{"compound": "the aqueous cleavage of the Al-O bond of AlF2(H2O)-OAl(OH)2(H2O) (a cluster model of Al2O3) by H2O2 (keeping its O-O bond)", "system": "3 further explicit waters, etchant at 1 mol/L, a path on which the metal first binds the new group", "method": "ωB97M-V/C-PCM//B3LYP-D4", "remark": "this method missed its lab check; the metal has fewer neighbors than in many solids, so may react far more easily than its film; the metal may hold too few waters; ωB97M-V's barriers on metals are below measured ones; forms with a further bridge, which can be much lower, were left out", "largest free energy barrier at 25 °C measured from the reactants or any preceding minimum [kJ/mol]": 55.7, "common logarithm of the transition-state theory (TST) rate per bond per second in 1 molar etchant at 25 °C": 3.0}
{"compound": "5-layer stack of BN in Ab Ba Cb Ba Ab stacking", "system": "registry given bottom first, anions in caps", "method": "optB86b-vdW", "remark": "not checked against measurements", "avg. ESP at layer 2 atoms minus avg. ESP at layer 1 atoms (bottom-up numbering) [mV]": 19.2, "avg. ESP at layer 3 atoms minus avg. ESP at layer 2 atoms (bottom-up numbering) [mV]": -137.6, "avg. ESP at layer 4 atoms minus avg. ESP at layer 3 atoms (bottom-up numbering) [mV]": 137.6, "avg. ESP at layer 5 atoms minus avg. ESP at layer 4 atoms (bottom-up numbering) [mV]": -19.2}